First-principles data

crystal & symmetry & case & theory & remark & result \\
\hline
Ni$_{3}$Ga$_{2}$Al intermetallic & P4/mmm, #123 & (110) facet, 6.1-Å-thick slab & r2SCAN+rVV10 & - & work function Φ 4.85 eV \\
Rb$_{2}$Li$_{4}$Br$_{5}$Cl & C2, #5 & - & PBEsol & - & aggregate compressional wave velocity V$_{P}$ 3.189 km/s; S-wave velocity of the polycrystalline material 1.733 km/s; Θ$_{D}$ (elastic) 194.3 K \\
CoNiCu$_{3}$Al$_{5}$ intermetallic & P4mm, #99 & (110) facet, 8.2-Å-thick slab & HSE06 & - & density of states within about 0.2 eV of the Fermi energy 0.268 states/eV per atom; DOS spin polarization near E$_{F}$ -5.96 %; maximum site-projected spin moment 1.677 μB \\
La$_{4}$YAu$_{5}$ intermetallic & P4/mmm, #123 & - & BEEF-vdW & - & density of states within about 0.2 eV of the Fermi energy 0.944 states/eV per atom \\
ZnGaNO & Pca2$_{1}$, #29 & Ti incorporated on the Ga sublattice, substitution level 1/8 & PET-OMAD-S+D3(BJ) (machine-learned potential) & - & substitutional energy -1.72 eV \\
SrYSe$_{2}$F (100) surface & P4/nmm, #129 & 8.1-Å-thick slab & r2SCAN & - & ionization potential 4.64 eV \\
ZrIn$_{2}$ intermetallic & - & (001) surface slab, ~14 Å thick, outermost In replaced by Zn & r2SCAN & - & density of states within about 0.2 eV of the Fermi energy 0.504 states/eV per atom \\
yttrium scandium nitride YScN$_{2}$ & C2, #5 & S incorporated on the N sublattice (site 1 of 3), substitution level 1/24 & PET-MAD-S 1.6 (machine-learned potential) & - & substitutional energy -0.08 eV \\
VMnCo$_{6}$ intermetallic & Amm2, #38 & - & PBEsol & - & density of states within about 0.4 eV of the Fermi energy 1.294 states/eV per atom \\
Mg3Ag4Al & R-3m & neutral Ag vacancy (next to 6 Ag, 1 Al and 7 Mg), 32-atom cell & r2SCAN+D3(BJ) & - & density of states within about 0.4 eV of the Fermi energy 0.266 states/eV per atom \\
yttrium ruthenium indium germanide Y$_{3}$RuIn$_{3}$Ge$_{2}$ & P$\bar{6}$2m, #189 & (10$\bar{1}$0) facet, 18.8-Å-thick slab & LDA & doubtful: it includes the strain energy of another functional's geometry & γ$_{surf}$ 1.30 J/m^2 \\
RuPtNiAl3 & P4mm & Zn substituting for Pt, 1 in 4 & vdW-DF2 & doubtful: it includes the strain energy of another functional's geometry & substitutional energy 1.93 eV \\
strontium palladium antimonide SrPd$_{2}$Sb & Pnma, #62 & (010) facet, 10.6-Å-thick slab & LDA & doubtful: it includes the strain energy of another functional's geometry & γ$_{surf}$ 1.33 J/m^2 \\
Rb2NaP & P63/mmc & (10-10) surface, 13.7 Å film & sX-LDA & - & E$_{vac}$ − E$_{CBM}$ 2.46 eV \\
Sc6RuGa2 & P-62m & (10-10) surface, 19.8 Å film & HSE06 & - & work function Φ 3.25 eV \\
InAlAsSb & Pmmn, #59 & - & GAM & - & density of states within about 0.2 eV of the Fermi energy 0.411 states/eV per atom \\